## LaYZn2As2O2 (P4mm), point defect V_As, crystallographic site 1a located at 0, 0, 0.46
r2SCAN with HSE06 band edges results
(2-/3-) thermodynamic transition level above the valence band edge: 1.35 eV
(2-/3-) thermodynamic transition level below the conduction band edge: 0.23 eV

## ordered Ga0.5Al0.5Sb (P-4m2), point defect Mg_Al
r2SCAN+rVV10 with HSE06 band edges results
(0/1-) thermodynamic transition level above the valence band edge: 0.02 eV
(0/1-) thermodynamic transition level below the conduction band edge: 1.08 eV

## SrMgPt (001) (Pnma), Sr termination above Pt
r2SCAN results
outward relaxation of surface Sr atoms relative to the slab center: 0.07 Å

## Pt2Sn3 (10-11) (P63/mmc), Pt termination above Sn
r2SCAN results
vacuum work function: 4.58 eV

## AgMg2GaSe4 (001) (I-42m), half a plane of Mg termination above 2 Se
r2SCAN+rVV10 results
offset of occupied surface levels above the VB edge: 0.52 eV
azimuthally averaged tensile surface stress: -0.3 N/m

## Ga8Ge (001) (Fmmm), 3 Ga termination above 3 Ga
r2SCAN results
vacuum work function: 4.14 eV

## baddeleyite-type HfO2, nearest-neighbor Y_Hf–Li_i pair
PBE0 results
metastable (0/1-) thermodynamic transition level above the valence band edge: 6.01 eV

## ordered Mg0.5Zn0.5Se0.5S0.5 (P3m1), point defect Se_S, at the chemical potential limit most favorable to the defect
r2SCAN with HSE06 band edges results
remark: Its formation energy is below zero at every Fermi level, so either the crystal takes up this defect in bulk, or a competing phase that would limit it isn't listed
E_form at the VBM (q = +2): -0.07 eV
E_form at the VBM (q = +1): -0.27 eV
E_form at the VBM (q = 0): -0.26 eV

## Ga7BN8 (021) (Cm), N termination above Ga4N3, from the bulk band edges
r2SCAN results
ionisation energy: 5.18 eV

## CaB4S7 (Pmn21), point defect V_S, site 4b, x/a = 0.12, y/b = 0.33, z/c = 0.47
r2SCAN with HSE06 band edges results
remark: further charges may be stable
(2+/0) thermodynamic transition level above the valence band edge: 2.12 eV
(2+/0) thermodynamic transition level below the conduction band edge: 1.65 eV
(0/1-) thermodynamic transition level above the valence band edge: 2.25 eV
(0/1-) thermodynamic transition level below the conduction band edge: 1.52 eV
(1-/2-) thermodynamic transition level above the valence band edge: 2.63 eV
(1-/2-) thermodynamic transition level below the conduction band edge: 1.14 eV

## ZnTe (10-10) (P6422), half a plane of Zn2Te2 termination above ZnTe
r2SCAN+rVV10 results
calculated forbidden gap width at the crystal surface: 1.06 eV

## RbCdCl3 (Pnma), interstitial Cl
DD-RSH-CAM results
(1+/0) thermodynamic transition level above the valence band edge: 3.11 eV
(1+/0) thermodynamic transition level below the conduction band edge: 3.95 eV
(0/1-) thermodynamic transition level above the valence band edge: 3.13 eV
(0/1-) thermodynamic transition level below the conduction band edge: 3.92 eV